Calculated properties

Calculations on V_Zn[0] in AsCsZn (space group P-6m2, #187) (relative to the pure elements, supercell of 36 atoms) with SOGGA (remark: doubtful: it includes the strain energy of another functional's geometry) yield a formation energy of 1.96 eV.
With HSE06, we obtain for Ca2N3Nb (100) (space group C2/c, #15) (film thickness 9.2 Å) a mean distance to the nearest neighbour of 2.065 Å, a distance between the film's outermost nuclei of 7.359 Å and a shortest distance between two atoms of 1.897 Å.
With vdW-DF, we obtain for Au5GeZn4 (101) (space group P4/mmm, #123) (film thickness 6.3 Å) a density of states within about 0.2 eV of the Fermi level of 0.367 states/eV per atom.
Calculations on Al3CoSc3Sn2 (10-10) (space group P-62m, #189) (film thickness 18.0 Å) with LDA yield a work function of 4.09 eV.
Calculations on Bi2In2STe5 (space group Pm, #6) with SCAN+rVV10 yield a formation energy of -0.26 eV/atom.
Calculations on Co2FeNi (110) (space group P4mm, #99) (film thickness 5.2 Å) with HISS yield a work function of 4.25 eV.
With r2SCAN, we obtain for the (11-20) surface of IrB (space group P-6m2) (10.6 Å film) a computed band gap of 0.00 eV.
Calculations on AgAu3Hf (space group Amm2, #38) with PET-MAD-S 1.6 (machine-learned potential) yield a volume of 18.3 Å³/atom.
Calculations on Al4AsPSb2 (space group Cm, #8) with PBEsol yield a computed band gap of 0.79 eV.
With PBEsol, we obtain for BeCd3Se4 (space group P-43m) a longitudinal speed of sound in a polycrystal of 3.927 km/s, a transverse speed of sound in a polycrystal of 1.923 km/s and an elastic Debye temperature of 220.1 K.
Calculations on Ru_Co (next to 9 Co, 1 Fe and 2 Ni) in Co7FeNi2 (space group P-1, #2) (substitution level 1/21) with r2SCAN yield a density of states within about 0.4 eV of the Fermi level of 0.860 states/eV per atom, a spin polarisation near the Fermi level of -67.64 %, a net spin moment of the cell of 50.62 μB and a largest spin moment on one atom of 2.995 μB.
Calculations on Si_Cu (site 1 of 2) in Cu3S4Sb (space group Pmn21, #31) (substitution level 1/12) with LDA (remark: doubtful: it includes the strain energy of another functional's geometry) yield a substitution energy of -0.47 eV.
Calculations on AsLi2S4Tl (100) (space group I-42m, #121) (film thickness 9.9 Å) with r²SCAN+SOC yield an ionization potential of 6.19 eV.
Calculations on the (001) surface of Nb2Sn (space group I4/mmm) (9.1 Å film) with PBEsol yield a surface energy of 3.26 J/m2.
Calculations on Nb4NiP (101) (space group P4/mcc, #124) (film thickness 5.8 Å) with PBEsol yield a work function of 4.07 eV.
With optB86b-vdW, we obtain for the (010) surface of Sc6IrAg5 (space group Cmmm) (21.4 Å film) (remark: doubtful: it includes the strain energy of another functional's geometry) a surface energy of 1.33 J/m2.